DFT (r2SCAN) predicts that the (110) surface of Cu2HfSe2Te (C2/m) (11.5 Å film) has an ionization energy of 5.46 eV.

rev-vdW-DF2 predicts that the (1 0 1) surface of tetragonal TaMgN2 (I41/amd) (11.5 Å thick film) (remark: doubtful: it includes the strain energy of another functional's geometry) has a surface energy of 2.69 J/m2.

DFT (PBEsol) predicts that a neutral La-site vacancy in a sheet of LaH2Cl (72-atom simulation cell, with respect to the elemental phases) (remark: doubtful: the cell's symmetry or starting geometry may have kept it from a lower structure) has a formation energy of 8.51 eV.

hybrid DFT (HSE06) gives tetragonal Hg2GeSiAs4 (I-4) a computed gap between filled and empty levels of 0.017 eV.